Computed values

Q: What does HSE12s give for titanium on the tin site in Ca<sub>2</sub>SnO<sub>4</sub> (space group No. 55) (on 1 of 4 sublattice sites)?
A: The theoretical widest gap near the Fermi level is 4.843 eV and the theoretical gap between filled and empty levels is 4.843 eV.
In the lab, undoped Ca2SnO4 (Pbam) shows a band gap of 5.05 eV.

Task: estimate the DFT (PBEsol) result for a (10-10) film of Zr<sub>6</sub>CuAs<sub>2</sub> (film thickness ~13 Å, plane indexed on the ordered lattice).
Answer: theoretical band gap 0.00 eV

Q: What does DFT (PBEsol) give for tin on the arsenic site (8-fold site) in YbCuAs<sub>2</sub> (space group No. 129) (on 1 of 16 sublattice sites)?
A: The density of states within about 0.4 eV of the Fermi level is 2.200 states/eV per atom.

Task: estimate the hybrid DFT (HSE06) result for neutral interstitial yttrium in CaYZn<sub>4</sub> (space group No. 71) (supercell size: 24 atoms, reference: pure elements) (remark: doubtful: it includes the strain energy of another functional's geometry).
Answer: defect formation energy 2.44 eV

Q: What does SevenNet-0 (machine-learned potential) give for iodine on the tellurium site (next to 3 Cu and 1 Ga) in CuGaTe<sub>2</sub> (space group No. 156) (on 1 of 18 sublattice sites)?
A: The substitution energy is -0.07 eV.

Task: estimate the hybrid DFT (HSE06) result for MgYCu<sub>4</sub> (space group No. 216).
Answer: density of states within about 0.4 eV of the Fermi level 0.335 states/eV per atom

Task: estimate the DFT-LDA result for the (100) surface of Hf3Si (space group I4/mmm) (8.2 Å film) (remark: doubtful: it includes the strain energy of another functional's geometry).
Answer: surface energy 2.12 J/m²

Q: What does DFT (PBEsol) give for the Ag<sub>2</sub>Cu<sub>7</sub> (100) surface (space group No. 12) (thickness t = 15.6 Å)?
A: The work function is 4.52 eV.

Task: estimate the PET-OMAD-S (machine-learned potential) result for CsSnSe3 (space group P-1).
Answer: volume 34.9 Å³ per atom

Q: What does HISS give for a neutral Rb vacancy in Rb2TeO2F4 (space group I4/m) (36-atom cell)?
A: The net spin moment of the cell is 1 μB.

Task: estimate the DFT (r2SCAN) result for the (010) surface of Tl4InI5 (space group Immm) (10.3 Å film).
Answer: electron affinity 2.82 eV

Q: What does optB88-vdW give for the Ba<sub>3</sub>In<sub>2</sub>Bi<sub>4</sub> (010) surface (space group No. 12) (thickness t = 7.4 Å)?
A: The theoretical band gap is 0.33 eV.